Simulation summary

## IrNiCuAl3 (space group P4mm)
r²SCAN results
remark: doubtful
resistivity times mean free path, ρλ (along c): 33.62 10⁻¹⁶ Ω m²

## CaAgGe (space group P63/mmc)
PBEsol results
resistivity times mean free path, ρλ (along c): 7.712 10⁻¹⁶ Ω m²
Poisson's ratio (Hill average): 0.242
longitudinal speed of sound in a polycrystal: 4.229 km/s
transverse speed of sound in a polycrystal: 2.467 km/s
elastic Debye temperature: 295.6 K